DFT results

With r2SCAN+rVV10, we obtain for cubic PbTiO3(100) on a cubic Si(100) substrate a shortest distance across of 1.75 Å and an interface dipole of -1.26 eV.
Calculations on cubic Co(110) on a cubic AlSb(110) substrate with r2SCAN+rVV10 yield a shortest distance across of 2.49 Å and an interface dipole of -0.0450 eV.
With r2SCAN+rVV10, we obtain for Fd-3m Si(111) on Fm-3m K2O(111) a shortest distance across of 3.34 Å.
With r2SCAN+rVV10, we obtain for Fm-3m Ag(110) on R-3m RbErS2(10-14), fit 3 a shortest distance across of 2.64 Å and an interface dipole of 1.45 eV.
With r2SCAN+rVV10, we obtain for cubic TiN(100) on a tetragonal AuBr(001) substrate a shortest distance across of 2.91 Å and an interface dipole of -1.15 eV.
Calculations on P63/mmc TaS2(0001) on Pm-3m ScF3(110), fit 3 with r2SCAN+rVV10 yield a shortest distance across of 2.88 Å and an interface dipole of -1.40 eV.
Calculations on I4/mmm TiH2(101) on Ima2 Ca2Al2O5(110) with r2SCAN+rVV10 yield a shortest distance across of 1.87 Å and an interface dipole of 1.13 eV.
Calculations on cubic Na(100) on a tetragonal NdOCl(001) substrate with r2SCAN+rVV10 yield a shortest distance across of 2.87 Å and an interface dipole of -0.0254 eV.
Calculations on P6/mmm NdGa2(10-11) on R-3m TlSbTe2(0001) with r2SCAN+rVV10 yield a shortest distance across of 2.54 Å and an interface dipole of 0.436 eV.
With r2SCAN+rVV10, we obtain for hexagonal RhTe(10-10) on a cubic TiPtGe(110) substrate a shortest distance across of 2.46 Å and an interface dipole of 0.272 eV.
Calculations on I4/mcm Ta5Si3(110) on R-3m RbLaSe2(10-11) with r2SCAN+rVV10 yield a shortest distance across of 2.63 Å and an interface dipole of 2.00 eV.
With r2SCAN+rVV10, we obtain for cubic C(100) on a cubic InP(100) substrate, lattice match 2 a shortest distance across of 1.81 Å.
With r2SCAN+rVV10, we obtain for P63/mmc V2AlC(0001) on P42/nmc ZrO2(100), fit 2 a shortest distance across of 1.94 Å and an interface dipole of 2.20 eV.
With r2SCAN+rVV10, we obtain for cubic Ag(111) on an orthorhombic SrCaSn(001) substrate a shortest distance across of 2.91 Å and an interface dipole of 2.02 eV.
Calculations on I4/mmm Ca4Bi2O(001) on Fd-3m Si(111) with r2SCAN+rVV10 yield a shortest distance across of 2.83 Å.
Calculations on tetragonal IrO2(110) on a tetragonal SnF4(001) substrate with r2SCAN+rVV10 yield a shortest distance across of 2.17 Å and an interface dipole of -1.12 eV.
With r2SCAN+rVV10, we obtain for cubic HoHg(110) on a tetragonal HgCdTe2(112) [zincblende (110)] substrate a shortest distance across of 2.76 Å and an interface dipole of -0.509 eV.
Calculations on cubic Cs2TeCl6(100) on a SiO2(001) (P4_12_12) substrate with r2SCAN+rVV10 yield a shortest distance across of 2.02 Å and an interface dipole of -2.93 eV.
Calculations on TaN(10-10) (P-62m) on a tetragonal Ga2Te5(100) substrate with r2SCAN+rVV10 yield a shortest distance across of 2.78 Å.
Calculations on cubic LiGa(110) on an orthorhombic AlTaO4(010) substrate with r2SCAN+rVV10 yield a shortest distance across of 1.87 Å and an interface dipole of 0.331 eV.
With r2SCAN+rVV10, we obtain for I4/mcm CuAl2(101) on Pna21 ZnCl2(100), fit 2 a shortest distance across of 2.29 Å and an interface dipole of -0.834 eV.
Calculations on Pnma ScAlO3(100) on P41212 SiO2(100) with r2SCAN+rVV10 yield a shortest distance across of 1.61 Å.
Calculations on cubic Ta(110) on a monoclinic Lu2Si2O7(110) substrate, lattice match 2 with r2SCAN+rVV10 yield a shortest distance across of 2.12 Å and an interface dipole of 1.98 eV.
With r2SCAN+rVV10, we obtain for Fm-3m TiN(100) on I-42d MgGeP2(101) a shortest distance across of 2.20 Å and an interface dipole of -1.36 eV.
Calculations on Pnma Ca2SiO4(010) on P3221 SiO2(10-10), fit 3 with r2SCAN+rVV10 yield a shortest distance across of 1.63 Å.
With r2SCAN+rVV10, we obtain for Pm-3m CoGa(110) on I4mm BaSrTi2O6(100) [perovskite (110)] a shortest distance across of 1.89 Å and an interface dipole of 1.12 eV.
With r2SCAN+rVV10, we obtain for Pm-3m ScAl3(110) on C2/m AlWO4(20-1) a shortest distance across of 1.86 Å and an interface dipole of -1.89 eV.
With r2SCAN+rVV10, we obtain for orthorhombic AuSn4(110) on a rhombohedral NaN3(01-12) substrate a shortest distance across of 2.84 Å and an interface dipole of 0.422 eV.
Calculations on cubic LaRh2(111) on a rhombohedral MoS2(0001) substrate with r2SCAN+rVV10 yield a shortest distance across of 2.36 Å and an interface dipole of -1.78 eV.
With r2SCAN+rVV10, we obtain for cubic LaNi2(110) on a tetragonal Cu2ZnGeS4(110) substrate, lattice match 2 a shortest distance across of 2.14 Å and an interface dipole of -2.21 eV.
With r2SCAN+rVV10, we obtain for SiO2(001) (P4_12_12) on a rhombohedral AlF3(01-12) substrate a shortest distance across of 1.67 Å and an interface dipole of -0.721 eV.
Calculations on P213 RhSi(110) on Pnma LaInO3(100) with r2SCAN+rVV10 yield a shortest distance across of 1.62 Å and an interface dipole of 1.52 eV.